{"compound": "clean GaN(10-10) surface", "system": "F atom (bonded to Si, and to Ga of the surface; F-Si 1.76 Å, F-surface Ga 2.04 Å) of intact adsorbed SiF4, coverage 1.01 per nm²", "method": "HSE06 ΔSCF on r²SCAN+rVV10 geometries", "remark": "not checked against measurements; partly dissociated, with a bond stretched by over 18%", "F 1s BE shift (reference: F attached to Si in SiF4 vapor) [eV]": -3.46}
{"compound": "bare Ru(0001)", "system": "F atom (bonded to C; F-C 1.34 Å; one of 3 alike) of intact adsorbed hexafluoroacetylacetone (enol), coverage 0.99 per nm²", "method": "PBEsol ΔSCF on r²SCAN+rVV10 geometries", "remark": "not checked against measurements", "core-level F 1s binding-energy shift (relative to F bonded to C in gaseous Hhfac, a mean over 3 such atoms, after adding the adsorbate-free surface's work function) [eV]": -1.84}
{"compound": "clean (0001)-oriented α-Al2O3 surface", "system": "F atom (bonded to Al of the surface; F-surface Al 1.66 Å) of the adsorbed product of the step WF5* → WF4* + F* (earlier: WF6 dissociates at its bond to F), coverage 0.73 per nm²", "method": "PBEsol ΔSCF on r²SCAN+rVV10 geometries", "remark": "not checked against measurements; the product may have lower forms", "F 1s BE shift (reference: F attached to W in WF6 vapor) [eV]": -4.76}
{"compound": "adsorbate-free W (110) facet", "system": "F atom (bonded to C, and to W of the surface; one of 3 alike) of intact adsorbed hexafluorobutadiene, coverage 0.88 per nm²", "method": "r²SCAN ΔSCF on r²SCAN+rVV10 geometries", "remark": "not checked against measurements; at best metastable, as a reacted form is lower", "ΔE_B(F 1s) + Φ(adsorbate-free surface), relative to the average over 3 F bonded to C in gaseous C4F6 [eV]": -4.00, "initial-state part of the F 1s shift (relative to F bonded to C in gaseous C4F6, a mean over 3 such atoms, after adding the adsorbate-free surface's work function) [eV]": -0.42, "final-state (screening) part of the F 1s shift (relative to F bonded to C in gaseous C4F6, a mean over 3 such atoms, after adding the adsorbate-free surface's work function) [eV]": -3.58}
{"compound": "cubic Sc2O3", "space_group": "Ia-3", "system": "F on O's site next to a vacancy of O, charge -1, atom: F with 4 Sc at 2.14 to 2.55 Å and 4 O at 2.67 to 2.76 Å, part of the defect", "method": "PBEsol ΔSCF on r²SCAN geometries", "remark": "such values missed their lab check, which had only other elements", "ΔE_B(F 1s) relative to F_O (q = +1) [eV]": -0.80}
{"compound": "pristine anatase TiO2(101)", "system": "F atom (bonded to Ti of the surface) of reacted SiF4 (split into F3Si (on O and Ti) and F (on Ti)), coverage 0.86 per nm²", "method": "HSE06 ΔSCF on r²SCAN+rVV10 geometries", "remark": "not checked against measurements; other products may be lower", "F 1s BE shift (reference: F attached to Si in SiF4 vapor) [eV]": -5.19}
{"compound": "clean In0.5Ga0.5As(110) surface", "system": "F atom (bonded to Ga and In of the surface) of reacted ClF3 (split into Cl (on As and In), F (on Ga), F (on In) and F (on Ga and In)), coverage 0.69 per nm²", "method": "r²SCAN ΔSCF on r²SCAN+rVV10 geometries", "remark": "not checked against measurements; the alloy is an ordered stand-in; other products may be lower", "F 1s chemical shift referenced to gas-phase ClF3, mean of 3 F bonded to Cl [eV]": -4.18, "initial-state effect on the fluorine 1s binding-energy shift with respect to F bound to Cl in gas-phase ClF3, an average over 3 such atoms [eV]": -1.96, "final-state (screening) contribution to the F 1s binding-energy shift relative to F bonded to Cl in gaseous ClF3, averaged over 3 such atoms [eV]": -2.22}
{"compound": "adsorbate-free Co (0001) facet", "system": "F atom (bonded to W) of intact adsorbed WF6, coverage 1.19 per nm²", "method": "RPBE ΔSCF on r²SCAN+rVV10 geometries", "remark": "not checked against measurements; partly dissociated, with a bond stretched by over 18%", "BE(F 1s) + Φ(adsorbate-free surface) − BE(F 1s, F bonded to W in WF6 gas) [eV]": -4.56}
{"compound": "pristine β-Si3N4(0001)", "system": "F atom (bonded to Si of the surface; one of 3 alike) of reacted octafluorocyclobutane (split into C4F5 (on N and Si) and 3 × F (on Si)), coverage 0.67 per nm²", "method": "r²SCAN ΔSCF on r²SCAN+rVV10 geometries", "remark": "not checked against measurements; the surface is metastable, as it has a lower form; other products may be lower", "F 1s BE shift (reference: F attached to C in C4F8 vapor) [eV]": -3.32, "initial-state term of ΔE_B(F 1s) relative to F attached to C in C4F8 gas [eV]": -1.56, "F 1s core-level shift minus its initial-state part, relative to F bonded to C in gas-phase C4F8 [eV]": -1.76}
{"compound": "clean monoclinic HfO2(-111) surface", "system": "F atom (bonded to Hf of the surface) of reacted CF2 (split into CF (on Hf and O) and F (on Hf)), coverage 0.76 per nm²", "method": "r²SCAN ΔSCF on r²SCAN+rVV10 geometries", "remark": "not checked against measurements; other products may be lower", "F 1s BE shift (reference: F attached to C in CF2 vapor) [eV]": -6.55, "initial-state term of ΔE_B(F 1s) relative to F attached to C in CF2 gas [eV]": -4.07, "F 1s core-level shift minus its initial-state part, relative to F bonded to C in gas-phase CF2 [eV]": -2.48}
{"compound": "bare (010) surface of NiSi (space group Pnma, b < a and b < c)", "system": "F atom (bonded to Ta; F-Ta 1.86 Å; one of 2 alike) of intact adsorbed TaF5, coverage 0.89 per nm²", "method": "RPBE ΔSCF on r²SCAN+rVV10 geometries", "remark": "not checked against measurements; the thin slab distorts; the surface is metastable, as it has a lower form; partly dissociated, with a bond stretched by over 18%; at best metastable, as a reacted form is lower", "ΔE_B(F 1s) + Φ(adsorbate-free surface), relative to the average over 5 F bonded to Ta in gaseous TaF5 [eV]": -3.45}
{"compound": "amorphous SiO2 with 4.1 F per nm²", "system": "F atom (bonded to Hf; one of 4 alike) of intact adsorbed HfF4, coverage 0.69 per nm²", "method": "PBEsol ΔSCF on r²SCAN+rVV10 geometries", "remark": "not checked against measurements; one small patch, and a learned potential made the glass; the surface is metastable, as it has a lower form", "F 1s BE shift (reference: F attached to Hf in HfF4 vapor) [eV]": -1.71}
{"compound": "β-Ga2O3", "system": "defect pair of F incorporated on the O sublattice and In incorporated on the Ga sublattice, charge +1, on the Ga site with 6 O at 1.94 to 2.07 Å and the O site with 3 Ga at 1.84 to 1.94 Å, atom: F with 2 Ga at 1.93 to 2.19 Å and 1 In at 2.23 Å, part of the defect", "method": "HSE06 ΔSCF on r²SCAN geometries", "remark": "such values missed their lab check, which had only other elements", "ΔE_B(F 1s) relative to F_O (q = +1) [eV]": 0.12}
{"compound": "bare hexagonal La2O3(0001) surface", "system": "F atom (bonded to Mo, and to La of the surface) of intact adsorbed MoF6, coverage 0.83 per nm²", "method": "HSE06 ΔSCF on r²SCAN+rVV10 geometries", "remark": "not checked against measurements; partly dissociated, with a bond stretched by over 18%; at best metastable, as a reacted form is lower; a bond of the surface opens; a little less sure, as it converged slowly", "F 1s BE shift (reference: F attached to Mo in MoF6 vapor) [eV]": -3.93}
{"compound": "clean In2O3(111) (bixbyite, space group Ia-3)", "system": "F atom (bonded to 2 In of the surface) of reacted HF (split into F (on In) and H (on O)), coverage 0.56 per nm²", "method": "r²SCAN ΔSCF on r²SCAN+rVV10 geometries", "remark": "not checked against measurements; other products may be lower", "F 1s BE shift (reference: F attached to H in HF vapor) [eV]": -5.58, "initial-state term of ΔE_B(F 1s) relative to F attached to H in HF gas [eV]": -1.58, "F 1s core-level shift minus its initial-state part, relative to F bonded to H in gas-phase HF [eV]": -4.00}
{"compound": "bare Si(100) slab with p(2×2) dimer buckling", "system": "F atom (bonded to Ta, and to Si of the surface) of intact adsorbed TaF5, coverage 0.85 per nm²", "method": "r²SCAN ΔSCF on r²SCAN+rVV10 geometries", "remark": "not checked against measurements; partly dissociated, with a bond stretched by over 18%", "F 1s chemical shift referenced to gas-phase TaF5, mean of 5 F bonded to Ta [eV]": -1.81, "initial-state effect on the fluorine 1s binding-energy shift with respect to F bound to Ta in gas-phase TaF5, an average over 5 such atoms [eV]": 0.35, "final-state (screening) contribution to the F 1s binding-energy shift relative to F bonded to Ta in gaseous TaF5, averaged over 5 such atoms [eV]": -2.16}